{"formula": "amorphous In-Zn-O with In:Zn = 2:1", "case": "Zn atom (bonded to 4 O; to 5 O without the defect; 2.41 Å from the defect) at an O vacancy holding two H (charge +2; as one H on metal and a hydroxyl; the missing O was bonded to 3 In and 1 Zn; nearest metals In at 2.1 Å, In at 2.1 Å, In at 2.6 Å, Zn at 2.9 Å and In at 3.2 Å)", "xc": "HSE06 on r²SCAN geometries", "remark": "such values missed their lab check; a learned potential made the glass", "C_Q(⁶⁷Zn) [MHz]": 30.9}
{"formula": "pristine In0.5Ga0.5As(110)", "case": "O atom (bonded to C, and to Ga of the surface) of intact adsorbed acetic acid, areal coverage of 0.69 per square nanometer", "xc": "r²SCAN ΔSCF on r²SCAN+rVV10 geometries", "remark": "not checked against measurements; the alloy is an ordered stand-in; less sure, as electrons probably drifted into a level that the hole pulls down", "ΔBE(O 1s) vs. O bonded to C in AcOH(g) [eV]": -0.49, "final-state term of ΔBE(O 1s) vs. gas-phase AcOH (reference O bonded to C) [eV]": -2.38}
{"formula": "BN", "sg": "F-43m, No. 216", "case": "antisite N on the B sublattice (N_B), total spin moment of 1 μB in the -1 charge state and 0 μB in the -2 charge state, with a metastable structure in the -1 charge state", "xc": "DFT-HSE06", "remark": "such barriers missed their lab check, and real ones can be far lower", "ΔEb for electron capture, q = -1 (classical, from potential energy curves along the configuration coordinate) [eV]": 0.01, "Marcus barrier for electron capture in charge state -1 [eV]": 0.02}
{"formula": "wurtzite GaN", "sg": "P6_3mc, No. 186", "case": "In–Zn complex (In_Ga–Zn_Ga), charge 0, spin 1/2, about Cs symmetry, nucleus: In with 4 N at 2.10 to 2.12 Å, part of the defect, 5.0 Å from the atom with the most spin", "xc": "DD-PBE0 on HSE06 geometries", "remark": "the isotropic part lacks core polarization", "¹¹⁵In isotropic hyperfine constant [MHz]": -97.3, "axial hyperfine parameter b for indium-115 (with A∥ = a + 2b) [MHz]": 9.14}
{"formula": "*CH3N(CH)CH2 → *CH3NCH2 + *CH on the Al-terminated (100) facet of NiAl", "xc": "rev-vdW-DF2", "remark": "not checked against measurements", "ΔE of reaction with adsorbates at infinite separation [eV]": -0.54}
{"formula": "amorphous Ga-Zn-O with Ga:Zn = 1:5", "case": "O atom (neighbours Zn at 1.91 Å (which has 4 O), Zn at 1.99 Å (4 O), Zn at 2.02 Å (5 O), Zn at 2.03 Å (4 O); 3.3 Å from the defect) at an O vacancy (charge 0; the missing O was bonded to 2 Ga and 1 Zn; nearest metals Ga at 1.3 Å, Ga at 1.5 Å, Zn at 2.6 Å, Zn at 3.1 Å and Zn at 3.1 Å)", "xc": "DFT-r2SCAN", "remark": "such values missed their lab check; a learned potential made the glass", "¹⁷O NMR quadrupolar coupling parameter C_Q [MHz]": -1.77, "asymmetry parameter of the nuclear quadrupole interaction": 0.79}
{"formula": "IrAl (CsCl prototype), Σ5 (310)[001] symmetric tilt GB, Co on Al site", "case": "Al substitutional site, 1.3 Å off the boundary plane, 1 solute/0.85 nm²", "xc": "DFT-r2SCAN", "remark": "not checked against measurements", "E_seg vs. substitutional solute in bulk IrAl (E_seg < 0: segregation favored) [eV]": -0.09}
{"formula": "4L GaS (AbbA/BaaB/AccA/CaaC)", "case": "stacking notation starts at the bottom, capitals mark anions", "xc": "HSE06 on r²SCAN+rVV10 geometries", "remark": "not checked against measurements", "average electrostatic potential at the atoms of layer 2 relative to those of layer 1 (layers numbered from the bottom) [mV]": 6.9, "average electrostatic potential at the atoms of layer 3 relative to those of layer 2 (layers numbered from the bottom) [mV]": -7.1, "average electrostatic potential at the atoms of layer 4 relative to those of layer 3 (layers numbered from the bottom) [mV]": -6.8}
{"formula": "CoSi2", "sg": "Fm-3m", "case": "free-standing 0.61 nm thick (111) film, 6 atomic layers, both faces Si-terminated and cut 0.77 Å above the next Co layer, with 8.2 F atoms/nm² adsorbed in an ordered layer on the top face, 300 K, current along [1-21]", "xc": "DFT-r2SCAN", "remark": "not checked against measurements", "Sharvin conductance per unit width with EF shifted by +0.2 eV [G₀/nm]": 3.81}
{"formula": "Ru", "sg": "P6_3/mmc, No. 194", "case": "Cu_Ru + N_i defect complex, 96-atom host supercell", "xc": "DFT-r2SCAN", "remark": "not checked against measurements; only an order of magnitude, with no vibrational entropy", "log₁₀ Keq for the pairing reaction X + Y ⇌ XY at 100 °C (dilute limit, concentrations normalized per host atom)": 5.2, "log₁₀ Keq for the pairing reaction X + Y ⇌ XY at 400 °C (dilute limit, concentrations normalized per host atom)": 3.3}
{"formula": "wurtzite ZnO", "case": "N–Si complex (N_O–Si_Zn), charge +1, Cs symmetry, atom: the defect's Si, with 3 O and 1 N as neighbours", "xc": "DFT-r2SCAN", "highest local vibrational mode (LVM) frequency with only this atom allowed to move [1/cm]": 634, "middle principal Einstein frequency of the atom with the rest of the lattice held fixed [1/cm]": 573, "Einstein-oscillator wavenumber ν̃_E for one atom vibrating along its axis of smallest force constant in an otherwise rigid lattice [1/cm]": 568}
{"formula": "Ge(001)-(2×1)-Cl surface", "case": "neutral N atom on Ge's site, 1.28 nm² simulation cell", "xc": "HSE06-D3(BJ)//r²SCAN+rVV10", "remark": "r2SCAN+rVV10 missed its lab check", "ΔE_seg (L9 → L1, surface layer), <0 favourable [eV]": 0.81, "ΔE_seg (L9 → L3, sub-dimer-row site), <0 favourable [eV]": -0.57, "energy of the atom in the fourth layer under a dimer row relative to the ninth layer [eV]": -0.40, "segregation energy from the ninth to the sixth atomic layer, negative if favourable [eV]": -0.04, "energy of segregation from the ninth to the first atomic layer, with the Cl of that site evolved as ½ Cl2 gas, negative when favourable [eV]": 0.04}
{"formula": "amorphous In-Ga-Zn oxide (In:Ga:Zn = 3:2:1)", "case": "H on metal at an O vacancy holding two H (charge 0)", "xc": "HSE06 on r²SCAN geometries", "remark": "such values missed their lab check, which had only other elements; a learned potential made the glass; some sites include a lasting rearrangement of the glass", "magnitude of the ²H NQCC C_Q, 16-site average [MHz]": 0.073, "smallest absolute ²H quadrupole coupling constant C_Q among 16 sites [MHz]": 0.048, "unsigned quadrupolar coupling C_Q of the ²H nucleus, greatest value among 16 sites [MHz]": 0.109, "SD (1σ) of abs(C_Q) for ²H over 16 sites [MHz]": 0.015, "²H quadrupole coupling constant magnitude C_Q averaged over the 3 sites where the ²H bonds to 1 Ga and 1 Zn [MHz]": 0.083, "²H quadrupole coupling constant magnitude C_Q averaged over the 6 sites where the ²H bonds to 1 In and 1 Ga [MHz]": 0.068}
{"formula": "Si2H6* → SiH3SiH2* + H* on Br-precovered, Si-terminated Mo3Si(110) (7.4 Br/nm²)", "case": "periodic surface cell of 1.35 square nanometres", "xc": "harmonic transition-state theory on RPBE//rev-vdW-DF2", "remark": "the layer rearranges into a higher form than its reference, and a lower one may exist", "log10 of the reactive sticking probability at 300 °C, assuming no blocking by the layer": -20.8}
{"formula": "TaN", "sg": "P-6m2, No. 187", "case": "one extra Pt atom, on a N site, having kicked out the N atom", "xc": "DFT-r2SCAN", "Pt Bader charge [e]": -1.01, "μ(Pt) [Bohr magnetons]": 0, "relaxation volume [Å3]": 27.6, "nearest Pt–N separation [Å]": 2.04, "nearest Pt–Ta separation [Å]": 2.41}
{"formula": "the aqueous cleavage of the Si-O bond of Si(OH)3-OSi(OH)2F (a cluster model of SiO2) by water (helped by H3PO4)", "case": "3 further explicit waters, etchant at 1 mol/L, an alternative to the lowest path found, associative path", "xc": "PBE0-D3(BJ)/SMD//B3LYP-D4", "remark": "this method missed its lab check", "maximum Gibbs energy rise from the reactants or any minimum to a later transition state at 25 °C [kJ/mol]": 72.9}